{"formula": "ordered Li2Mg0.5Cd0.5CoN2", "sg": "Pm, #6", "xc": "r2SCAN meta-GGA", "remark": "not the ground state; doubtful: the cell and its end members may not have kept one structure", "ΔH_mix relative to Li2MgCoN2 (R3m) and Li2CdCoN2 (R3m) [meV atom⁻¹]": -8.009}